Computed values

DFT-r2SCAN run on Sc-Mn-Sn compound ScMnSn in P6̄2m, no. 189 finished: formation enthalpy = -0.47 eV atom⁻¹
r2SCAN+rVV10 run on Hg₃Te₂Br₂ in I2₁3, no. 199 finished: formation enthalpy = -0.41 eV atom⁻¹
DFT-r2SCAN run on BaMg4Au in Pmma finished: formation enthalpy = -0.32 eV atom⁻¹
DFT-r2SCAN run on Ce₂YbPdPt₂Sn₃ in Amm2, no. 38 finished: formation enthalpy = -1.05 eV atom⁻¹
DFT-r2SCAN run on Sc-Ir-Al compound Sc₅Ir₄Al in P4/mmm, no. 123 finished: formation enthalpy = -1.00 eV atom⁻¹
DFT-r2SCAN run on Ca2Ag3Zn4In in P-4m2 finished: formation enthalpy = -0.22 eV atom⁻¹
DFT-r2SCAN run on BSCCO-2223 (Sr₂Ca₂Bi₂Cu₃O₁₀) finished: formation enthalpy = -1.86 eV atom⁻¹
DFT-r2SCAN run on YFeSn3 in Cmmm finished: formation enthalpy = -0.21 eV atom⁻¹